First-principles data

In-Ga-Zn oxide (amorphous, 2:2:1 metal atomic ratio), O atom (bonded to 3 Ga; 2.76 Å from the defect) at interstitial H (charge -1; as a hydroxyl; nearest metals Zn at 2.3 Å, Zn at 2.4 Å, Ga at 2.7 Å, Zn at 2.7 Å and Ga at 2.7 Å)
functional: HSE06 on r²SCAN geometries
remark: such values missed their lab check; a learned potential made the glass; the structure isn't a minimum in HSE06; metals trap two of the electrons, and in HSE06 such forms are almost never as stable as charge +1
¹⁷O quadrupole coupling C_Q (eQV_zz/h): 4.92 MHz

amorphous InGaZnO4 cooled from the melt at 270 K/ps, O atom (bonded to 2 In and 1 Zn at 1.92 to 2.14 Å), pristine structure from quench run 1
functional: HSE06 on r²SCAN geometries
remark: such values missed their lab check; a learned potential made the glass
¹⁷O quadrupole coupling C_Q (eQV_zz/h): 5.33 MHz